Simulation summary

Compound	Symmetry	System	Theory	Remark	Formation energy [eV]
NbTi₅C₆	P3̄m1	neutral vacant carbon site (site 1 of 3), 48-atom simulation cell, with respect to the elemental phases	PBEsol	-	1.0
Cd2SSe	R3m	neutral Cd vacancy (site 4 of 8), 48-atom cell, from the pure elements	r²SCAN+rVV10	doubtful: it includes the strain energy of another functional's geometry	4.0
Cs₃MnO₃	P1	neutral vacant cesium site (5-fold site), 28-atom simulation cell, with respect to the elemental phases	PBEsol	-	0.7
SrCu₂Se₂	P3̄m1	neutral vacant strontium site, 45-atom simulation cell, with respect to the elemental phases	HSE06	doubtful: it includes the strain energy of another functional's geometry	5.0
Be2Zn3Se5	R3m	neutral Be-on-Zn antisite (site 2 of 3), 40-atom cell, from the pure elements	MACE-MPA-0 (machine-learned potential)	-	-0.2
Cs3RbTe2	P-4m2	neutral Cs vacancy (site 1 of 3), 24-atom cell, from the pure elements	r²SCAN	-	2.8
CuAu2Te4	C2/m	neutral B interstitial, 28-atom cell, from the pure elements	PET-OMat-S (machine-learned potential)	-	2.0
Sc₄PtIn₃	P4/mmm	neutral indium on the platinum site, 32-atom simulation cell, with respect to the elemental phases	r²SCAN+SOC	doubtful: it includes the strain energy of another functional's geometry	1.9
VMoC	P3m1	neutral vacant vanadium site, 27-atom simulation cell, with respect to the elemental phases	PET-OMat-S (machine-learned potential)	-	3.7
GeSi₇	P1	neutral vacant silicon site (site 1 of 14), Si-rich limit, 32-atom supercell	PET-OMat-S (machine-learned potential)	-	3.4
Ta2NbRh2Co7	P4mm	neutral Nb vacancy, 48-atom cell, from the pure elements	r²SCAN	-	4.1
Ru2PtGa3	P4/mmm	neutral Ga-on-Ru antisite, 24-atom cell, from the pure elements	PBEsol	-	1.1
Ca₂Ir₃PdGe₄	P4̄m2	neutral vacant iridium site (4-fold site), 30-atom simulation cell, with respect to the elemental phases	r²SCAN	-	1.3
Ba₄P₂S	I4₁/amd	neutral vacant barium site, 28-atom simulation cell, with respect to the elemental phases	PBEsol	-	4.4
TiNi₂Al₅	I4/mmm	neutral helium at an interstitial site, 32-atom simulation cell, with respect to the elemental phases	PBEsol	-	4.8
BaSrGa₄O₈	P3̄1m	neutral lithium at an interstitial site, 42-atom simulation cell, with respect to the elemental phases	r²SCAN+SOC	doubtful: it includes the strain energy of another functional's geometry	0.8
Mg₃CdZn₂S₆	R3m	neutral vacant magnesium site (site 2 of 3), 48-atom simulation cell, with respect to the elemental phases	PBEsol	-	5.8
ZrPtGa	P6₃/mmc	neutral vacant platinum site, 36-atom simulation cell, with respect to the elemental phases	HSE06	doubtful: it includes the strain energy of another functional's geometry	2.9
Hf₂Ti₂VN₅	R3̄m	neutral hafnium on the vanadium site, 40-atom simulation cell, with respect to the elemental phases	r²SCAN+SOC	doubtful: it includes the strain energy of another functional's geometry	-1.7
Ga₅N₃P₂	R3m	neutral vacant gallium site (site 2 of 5), 30-atom simulation cell, with respect to the elemental phases	LDA	doubtful: it includes the strain energy of another functional's geometry	4.9
SnGe₃Si₆	I4̄m2	neutral hydrogen at an interstitial site, 30-atom simulation cell, with respect to the elemental phases	LDA	doubtful: it includes the strain energy of another functional's geometry	1.2
CdHgZnS₃	Pmm2	neutral cadmium on the zinc site (site 1 of 2), 24-atom simulation cell, with respect to the elemental phases	HSE06	doubtful: it includes the strain energy of another functional's geometry	0.5
Ga₂Al₂P₃As	Pm	neutral gallium self-interstitial, 32-atom simulation cell, with respect to the elemental phases	r²SCAN+D3(BJ)-ATM	doubtful	3.7
MgPtPdAg	Pmmm	neutral vacant magnesium site, 32-atom simulation cell, with respect to the elemental phases	HSE06	doubtful: it includes the strain energy of another functional's geometry	3.4